Simulation summary

According to PBEsol on HSE06 geometries, a hydrogen interstitial defect complexed with the silicon vacancy in α-quartz SiO2 in P3221, No. 154 (charge +1, spin 1, about C1 symmetry, nucleus: Si with 4 O at 1.58 to 1.69 Å, 3.9 Å from the atom with the most spin) (remark: the isotropic part lacks core polarization) has an A_iso(²⁹Si) of -0.01 MHz and an anisotropic HF interaction constant b for ²⁹Si (defined by A∥ = a + 2b) of -0.31 MHz.
According to rev-vdW-DF2, the MoF5 adsorbate on Mo(321) (remark: this method missed its lab check on binding energies; some starts fell apart, so it may be short-lived) has a ΔG_ads (harmonic approximation, 200 °C, 10 Pa) of -3.27 eV, a ΔG_ads (harmonic approximation, 300 °C, 10 Pa) of -2.97 eV and a ΔG_ads (harmonic approximation, 400 °C, 10 Pa) of -2.68 eV.
According to RPBE on r2SCAN+rVV10 geometries, Co adatom on a free-standing 1T-PtSe2 monolayer with a nearest-neighbour Se divacancy across the layer, one vacancy in the top and one in the bottom face (remark: not checked against measurements; leaving the opening costs more) has an activation energy for penetration of the sheet from the site where it lands of 0.65 eV.
At the HSE06 hybrid DFT level, an O atom (bonded to 3 Hf at 2.00 to 2.11 Å; 1.7 Å into the amorphous HfO2 from the interface) in a stack of HfO2/In-terminated InAs(001) (remark: one small model of the interface) shows a ground-state intrinsic atomic orbital (IAO) charge on the oxygen atom of -0.73 e.
At the r2SCAN meta-GGA level, InAs (F-43m) with Ge on 6.25% of the As sites (1.1×10²¹ cm⁻³) (periodic array of neutral dopants, at the undoped r2SCAN+rVV10 lattice, no spin-orbit coupling) (remark: the same calculation in HSE06 missed its lab check) shows a shift of the absorption edge to higher energy of 0.485 eV, a hole optical effective mass of 0.480 m_e and a bare plasma frequency ωp of 1.79 eV.
According to RPBE//rev-vdW-DF2, the reaction Si(CH3)(OC(CF3)(CHC(CF3)(O)))* → hfac* + SiCH3* on Ir(111) (hfac: hexafluoroacetylacetonate) has a reaction barrier measured from the adsorbed reactant of 0.30 eV.
According to HSE06 hybrid DFT, Cr on Si's site in diamond cubic Si in Fd-3m (charge -1, spin 3/2, about C3v symmetry, nucleus: Si with 4 Si at 2.32 to 2.36 Å, 3.8 Å from the atom with the most spin, mean of 3 alike) has a local spin population from Voronoi analysis of -0.001 electrons, a Ns↑ − Ns↓ in the atom's PAW sphere of 0.001 electrons, a local p-channel spin population (PAW-sphere projection) of -0.004 electrons and a d-orbital spin population in the atom's PAW sphere of 0.001 electrons.
At the r2SCAN meta-GGA level, a Ga atom (bonded to 4 O; 3.81 Å from the defect) at interstitial H (charge -1; as H on metal; nearest metals Ga at 1.6 Å, Ga at 2.5 Å, Zn at 2.8 Å, Zn at 2.9 Å and Zn at 3.4 Å) in amorphous In-Ga-Zn oxide (In:Ga:Zn = 1:3:2) (remark: such values missed their lab check; a learned potential made the glass; usually not the lowest form at this charge; includes a lasting rearrangement of the glass) shows a ⁷¹Ga quadrupolar coupling constant C_Q of -14.2 MHz and a quadrupolar asymmetry parameter ηQ of 0.86.
According to r2SCAN meta-GGA, an O atom (bonded to 3 In; 3.62 Å from the defect) at interstitial H (charge -1; as H on metal; nearest metals In at 1.8 Å, Ga at 1.8 Å, Zn at 2.8 Å, Ga at 3.0 Å and In at 3.1 Å) in amorphous In-Ga-Zn oxide (In:Ga:Zn = 2:3:1) (remark: not checked against measurements; a learned potential made the glass; usually not the lowest form at this charge; without the cell's charged background, about 0.2 eV higher per unit of positive charge; with the core hole its sign may differ) has an initial-state contribution to the O 1s binding energy shift from the average over O atoms in the defect-free film of -0.40 eV and an O 1s binding energy shift without final-state effects, relative to the same atom in the absence of the defect of -0.01 eV.
At the ωB97M-V/SMD//B3LYP-D4 level, the third transition state in the aqueous cleavage of the Ti-O bond of Ti(OH)3-OSi(OH)3 (a cluster model of a silicate of Ti) by HF with H3O⁺ (3 further explicit waters, etchant at 1 mol/L, its parts already together, a path on which the metal first binds the new group; at this point: Ti-O breaks) shows a WBI(Ti–O_leaving) of 0.04, a q_IAO(central Ti) of 1.57 e and an IAO charge q(O) of the leaving atom of -0.91 e.
According to r2SCAN+rVV10, Hf in place of Al at the 180° domain wall on (21-30) in wurtzite AlN (an IDB* with a kink every 2½ cells, whose step moves those kinks, at -2% biaxial strain across the polar axis, charge +1, one defect per 81 Å² of wall) (remark: not checked against measurements) has a clean-wall barrier for an equal wall area of 1.251 eV.
According to HSE06+rVV10 on r2SCAN+rVV10 geometries, one Re adatom on free-standing monolayer 1H-MoS2 with a 21.8° pentagon-heptagon tilt boundary containing S-S bonds (adsorption geometry, 120-atom sheet under periodic boundary conditions) (remark: the cell has a second, opposite boundary) has a highest occupied molecular orbital (HOMO) energy with respect to the vacuum on the atom's side of the sheet of -5.73 eV and a LUMO level, with the atom-side vacuum level as zero of -5.05 eV.
According to r2SCAN meta-GGA, an ordered alloy formed by replacing 1 out of every 8 Ga atoms with Si in GaAs in F-43m, No. 216 (F-43m Ga7SiAs8 cell, zero net charge, [111] tensile loading, transverse and shear stresses relaxed) has a deformation energy ΔE at 1% strain in tension of 0.5 meV per atom, a deformation energy ΔE at 2.5% strain in tension of 3.3 meV per atom, a deformation energy ΔE at 5% strain in tension of 15.2 meV per atom, a deformation energy ΔE at 7.5% strain in tension of 35.3 meV per atom, a deformation energy ΔE at 10% strain in tension of 62.8 meV per atom and a deformation energy ΔE at 12.5% strain in tension of 96.5 meV per atom.
At the PBEsol + defect scattering theory level, chromium on a lattice site in Ta in Im-3m, No. 229 (remark: it's magnetic in only some functionals) shows a dρ_0/dc (c → 0) of 0.491 μΩ cm per at.%.
At the B2GP-PLYP-D3(BJ)//ωB97X-D3(BJ) level, the gas-phase ion-pair formation e⁻ + HNMe2 → CH2NHMe⁺ + H⁻ + e⁻ (parent molecule: dimethylamine) (remark: not checked against measurements) shows a 0 K thermochemical limit for the reaction of 9.09 eV.
According to rev-vdW-DF2, an ordered monolayer of the thiol C10H5F17S (R-SH → RS* + ½ H2, R = 1H,1H,2H,2H-perfluorodecyl) on (111) face of bare silver (3.47 molecules/nm², 1 per cell) (remark: not checked against measurements) has a bare-surface work function Φ0 of 4.76 eV.
At the HSE06 ΔSCF on r2SCAN+rVV10 geometries level, a Hf atom (in C6H16HfN2; bonded to 2 N, and to 3 O of the surface) of the adsorbed product of the step O-H* + O-Hf(NEtMe)3* → (O)2Hf(NEtMe)2* + HNEtMe (earlier: Hf(NEtMe)4 binds at O-H and loses NEtMe as HNEtMe) on hydroxylated m-HfO2(-111) with terminal and bridging OH coverages of 2.3 and 2.3 nm⁻² (areal coverage of 0.76 per square nanometer) (remark: its lab check passed, but had no case like this; its calibration, in a metal, may not carry over; the product may have lower forms; less sure for a transition metal in a compound) shows a Hf 4f7/2 BE (vs. E_vac of the adsorbate-free surface, one-point calibration to experiment) of 20.55 eV.
At the r2SCAN+rVV10 level, a polar o-phase (Pca21) ZrO2 (111) film with 5 layers of metal ions and vacuum on both sides (spontaneous polarization along c, positive termination gains 1 Cl⁻ and negative termination gains 1 H⁺, both per 46 Å²) (remark: not checked against measurements) shows a ⟨dM–O⟩ for μ_4-O at the positive polar surface of 2.19 Å and a mean Bader partial charge on oxygen atoms bridging 4 cations at the face toward which the polarization points of -1.35 e.
According to LAK on r2SCAN geometries, an O atom (bonded to 2 In and 1 Zn; 3.15 Å from the defect) at an O vacancy (charge +2; the missing O was bonded to 3 In and 1 Ga; nearest metals In at 1.7 Å, Ga at 2.5 Å, In at 2.5 Å, In at 2.6 Å and Zn at 3.0 Å) in low-density a-InGaZnO4 (ρ = 5.53 g/cm³) (remark: such values missed their lab check; a learned potential made the glass; includes a lasting rearrangement of the glass) has a ¹⁷O C_Q of 3.36 MHz.
At the ωB97M-V/C-PCM//B3LYP-D4 level, the cleavage of the Si–O bond by NH3 in water for the SiF3-OSiH3 cluster model of SiO2 (with 3 extra explicit water molecules and 1 M etchant, via an associative route) (remark: this method missed its lab check) shows a Gibbs energy of activation at 25 °C taken as the largest increase from the reactants or any preceding minimum on or off the reaction path of 77.4 kJ/mol and a log₁₀(k_TST/s⁻¹) per bond (25 °C, [etchant] = 1 M) of -0.8.
According to RPBE//r2SCAN+rVV10, the removal of one surface atom as MoO3(g) on 2D MoS2 (one monolayer thick) after swapping 11.5 S atoms per square nanometre for O (simulation cell with a 1.40 nm² cross-section parallel to the surface) (remark: not checked against measurements; an upper bound; its electronic state is in doubt) has a minimum removal energy over the sites sampled, any ligands coming from the surface of 8.48 eV.
According to one-shot HSE06 on r2SCAN+rVV10 orbitals and geometries, a polar o-phase (Pca21) Hf0.5Zr0.5O2 (010) film with 4 layers of metal ions and vacuum on both sides (Ps along c, interleaved Hf and Zr atomic layers, nothing adsorbed) (remark: not checked against measurements) has a γ_surf (mean of both faces) of 1.8 J/m², a relative energy ΔE referenced to monoclinic P21/c bulk of 818.1 meV per cation and a relative energy of the parent bulk polymorph, referenced to bulk monoclinic P21/c of 66.1 meV per cation.
According to r2SCAN+rVV10, t-phase ZrO2 (P42/nmc) with 6.25% Y (cation-site basis) and 1.56% compensating O vacancies (O-site basis) (film constrained in plane to the (111) net of the polar phase, biaxially strained by +1%, own lowest-energy orientation, alloy modeled by one Zr30Y2O63 SQS) has an average Born effective charge of Y of 3.99 e, an average Born effective charge of Zr of 5.39 e and an average Born effective charge of O of -2.69 e.
According to rev-vdW-DF2, an adlayer of Cp on Cu(111) (1.41 nm² cell) (remark: not checked against measurements) has an integral formation energy per adsorbate at 0.7 nm⁻², CH4(g)/H2(g) references of 5.19 eV, an integral formation energy per adsorbate at 1.4 nm⁻², CH4(g)/H2(g) references of 5.23 eV, an integral formation energy per adsorbate at 2.1 nm⁻², CH4(g)/H2(g) references of 5.28 eV, an integral formation energy per adsorbate at 2.8 nm⁻², CH4(g)/H2(g) references of 5.33 eV, an integral formation energy per adsorbate at 3.5 nm⁻², CH4(g)/H2(g) references of 5.67 eV and an integral formation energy per adsorbate at 4.3 nm⁻², CH4(g)/H2(g) references of 5.94 eV.
At the r2SCAN on r2SCAN+rVV10 geometries level, the reaction B-O + HF → B-F + H-O of one molecule with one B-O bond in borophosphosilicate glass with three B and two P to 14 Si (modelled as Si28B6P4O75) (mean over 3 typical bonds) (remark: the same calculation in r2SCAN+rVV10 missed its lab check on reaction energies; the glass is a bond-switching model; at some sites the attacked bond doesn't fully break) shows a reaction energy relative to the gas-phase molecule and the pristine glass (negative = exothermic) of -0.21 eV.
According to PW6B95-D3(BJ)//ωB97X-D3(BJ), the gas-phase silylation reaction NbCl5 + SiH4 → Nb(SiH3)Cl4 + HCl (remark: not checked against measurements) has an activation enthalpy ΔH‡ at 298 K for the singlet pathway from isolated reactants of 112.9 kJ/mol.
At the HSE06 on r2SCAN geometries level, the coherent twin interface on the (111) plane in SiC in F-43m, No. 216 (rotation twin, with 10×10²⁰ conduction electrons per cubic centimetre) (remark: not checked against measurements; the cell has little or no gap) shows a fault energy per unit area of 38.7 mJ/m².
According to r2SCAN+rVV10//rev-vdW-DF2, the splitting of Al(CH3)BrCl* into AlBrCl* and CH3* on the Al3Ta(110) surface with aluminum as the outermost layer (remark: this method puts whole depositions too far uphill) has a reaction energy E_rxn, non-interacting separate adsorbates of 0.71 eV.
At the DD-PBE0 on HSE06 geometries level, a titanium-on-gallium substitution in wurtzite GaN (charge 0, spin 1/2, about Cs symmetry, nucleus: Ga with 4 N at 1.94 to 1.96 Å, 3.23 Å from the atom with the most spin, mean of 2 alike) shows a local spin population from Voronoi analysis of 0.007 electrons.
At the rev-vdW-DF2//r2SCAN+rVV10 level, the etch step (*Si)2GeH2 + H(g) → (*Si)GeH3 + *Si• (H• breaking the Ge-Si back bond, from the Ge side; once the site has reacted with 1 H2) on Si0.5Ge0.5(100)(2×1) with one H per dimer atom (initial first coordination shell of one Ge: H at 1.53, 1.54 Å and Si at 2.39, 2.40 Å, in-plane cell area 1.22 nm²) (remark: not checked against measurements; one random arrangement of the alloy) shows a reaction energy from the separated reactants to the product of -1.05 eV.
According to HISS, a Si dangling bond (backed by three Si) near the interface of HfO2/SiO2 on Si(001) (0.7 Å into the Si from interface 4, the lower (001) face of Si against SiO2) (remark: one site in one model; shallow levels aren't counted) has a ground-state charge state in the p-type limit (EF at the Si VBM) of 1 e and a stable charge state at the Si CBM of -1 e.
According to detailed balance with unit sticking on rev-vdW-DF2, the CH3Cl adsorbate on Rh(211) (remark: this method missed its lab check on binding energies) has a lg(k_des/s⁻¹) at T = 200 °C of 6.5, a lg(k_des/s⁻¹) at T = 300 °C of 7.9 and a lg(k_des/s⁻¹) at T = 400 °C of 8.9.